Rb₃TlCl₄ (I4/mmm) by PET-OMat-S (machine-learned potential) -> compression modulus 15 GPa
Mg₄InSn (P4/mmm) by PBEsol -> compression modulus 41 GPa
ZrScInAl (I4/mmm) by PBEsol -> compression modulus 92 GPa
Ba₂SrCa₇Mg₂ (I4mm) by MACE-MPA-0 (machine-learned potential) -> compression modulus 16 GPa
LaLuSbTe (R3m) by PBEsol -> compression modulus 64 GPa
Li2MgSnSe4 (I-4) by PBEsol -> compression modulus 32 GPa
BaZnSnSi2 (I-4m2) by PBEsol -> compression modulus 59 GPa
ordered AlP₀.₇₅As₀.₂₅ (Amm2) by PBEsol -> compression modulus 83 GPa
Y₂GeS (R-3m) by PET-OMat-S (machine-learned potential) -> compression modulus 70 GPa
LuSc₃S₃O₄ (Amm2) by MACE-MPA-0+D3(BJ) (machine-learned potential) -> compression modulus 103 GPa
Li₂AgBiCl₆ (R3) by PBEsol -> compression modulus 28 GPa
Ta₂NbMo₅ (C2/m) by MACE-MPA-0 (machine-learned potential) -> compression modulus 278 GPa
BeZnS₂ (P-4m2) by optB88-vdW -> compression modulus 83 GPa
Sc₂SbSe (P-6m2) by LDA -> compression modulus 83 GPa
CaCu₄In (F-43m) by PBEsol -> compression modulus 99 GPa
In₆P₃As₂Sb (Pmm2) by PET-MAD-S 1.6 (machine-learned potential) -> compression modulus 58 GPa
Na2CdSnCl6 (R3) by PBEsol -> compression modulus 29 GPa
HfIr2 (Cmmm) by MACE-MPA-0 (machine-learned potential) -> compression modulus 231 GPa
NaPtAgGe₂ (I-4m2) by r2SCAN -> compression modulus 75 GPa
ZrPt₂Ni (P4/mmm) by HSE06 -> compression modulus 224 GPa
ordered LaTe₀.₅S₀.₅ (R3m) by PET-MAD-S 1.6 (machine-learned potential) -> compression modulus 66 GPa
Sc2Ag3 (I4/mmm) by HSE06 -> compression modulus 87 GPa
SnHgS₂ (P-3m1) by PBEsol -> compression modulus 24 GPa
K₂ThSnS₄ (P2/m) by PET-MAD-S 1.6+D3(BJ) (machine-learned potential) -> compression modulus 40 GPa
Ag₃Bi (Pmmn) by PBEsol -> compression modulus 86 GPa
Zr₂Pd₃Ag (P4mm) by PBEsol -> compression modulus 160 GPa
Fe₃Ni₃Sb₂As (P-6) by PBEsol (remark: not the ground state) -> compression modulus 116 GPa
antifluorite K2Se (Fm-3m) by PET-OMAD-S (machine-learned potential) -> compression modulus 16 GPa
Hf₅Sc₃In (Fmm2) by PBEsol -> compression modulus 89 GPa
CaMg₂CdO₄ (Cmmm) by SG4 -> compression modulus 139 GPa
Ti₆Al₃CN₂ (Cm) by MACE-MPA-0 (machine-learned potential) -> compression modulus 149 GPa
Cd₂Si₂PAs₃ (C2) by SG4 -> compression modulus 72 GPa